Simulation summary

Q: What does LAK on r2SCAN geometries give for a Zn atom (neighbours O at 1.87, 1.88 and 1.90 Å; nearest metal Ga at 2.83 Å; 2.78 Å from the defect) at an O vacancy holding one H (charge 0; as H on metal; the missing O was bonded to 2 Ga and 1 Zn; nearest metals Ga at 2.1 Å, Ga at 2.5 Å, Zn at 2.7 Å, Ga at 3.4 Å and In at 3.4 Å) in amorphous InGaZnO4 of low density (5.24 g/cm³) (remark: not checked against measurements; a learned potential made the glass; the isotropic part lacks core polarization; this form is never the stable one in HSE06)?
A: The isotropic ⁶⁷Zn hyperfine coupling constant is -6.4 MHz, the ⁶⁷Zn hyperfine coupling A_xx (smallest-magnitude principal value) is -6.0 MHz, the ⁶⁷Zn HFC tensor principal value of intermediate magnitude is -6.5 MHz and the largest-magnitude ⁶⁷Zn A-tensor principal component is -6.8 MHz.